Calculated properties

transition-state theory on optB88-vdW//r²SCAN+rVV10 run on TiN(100) (clean surface), reaction [C2H5S]* + MoCl5 → Cl* + [C2H5S]MoCl4* at a full inhibitor layer of ethanethiol (bound by EtSH → C2H5S* + ½ H2; 5.0 per nm²), 1.78 nm² cell, gas at 10 Pa (remark: not checked against measurements; from a constrained structure, not a true saddle; its electronic state is in doubt; no saddle was found; the adsorbed precursor is ionized, so this holds only at about one per cell; with estimated vibrations) finished: log₁₀ of the forward reaction rate per surface site (s⁻¹) at 400 °C, back reaction ignored = 4.1
transition-state theory on optB88-vdW//r²SCAN+rVV10 run on pristine amorphous HfO₂, reaction Hf(MeCp)2Me(OMe) → Hf(MeCp)2(OMe)* + Me* (Hf(MeCp)2Me(OMe) = methoxo(methyl)bis(methylcyclopentadienyl)hafnium), 1.19 nm² cell, gas at 10 Pa (remark: r2SCAN+rVV10 missed its lab check on sticking probabilities; crowded by its periodic images; no saddle was found; one patch of a glass that a learned potential made; the adsorbed molecule has a nearly broken bond) finished: log₁₀ of the forward reaction rate per surface site (s⁻¹) at 250 °C, back reaction ignored = 4.1
transition-state theory on rev-vdW-DF2//r²SCAN+rVV10 run on clean Mo(110) surface, reaction MoO2Cl2 → MoO2Cl* + Cl* at a full inhibitor layer of benzoic acid (bound by PhCOOH → C7H5O2* + ½ H2; 2.0 per nm²), less one molecule per cell,, 1.54 nm² cell, gas at 10 Pa (remark: not checked against measurements; with estimated vibrations) finished: log₁₀ of the forward reaction rate per surface site (s⁻¹) at 400 °C, back reaction ignored = 4.2
transition-state theory on rev-vdW-DF2//r²SCAN+rVV10 run on clean Ru(101̄0) surface, reaction MoCl5 → MoCl4* + Cl* at a full inhibitor layer of aniline (bound by aniline → C6H6N* + ½ H2; 3.3 per nm²), less one molecule per cell,, 0.92 nm² cell, gas at 10 Pa (remark: not checked against measurements; its electronic state is in doubt; r2SCAN+rVV10's magnetism here may be an artefact; the inhibitors move aside, over an unknown barrier; with estimated vibrations) finished: log₁₀ of the forward reaction rate per surface site (s⁻¹) at 400 °C, back reaction ignored = 4.1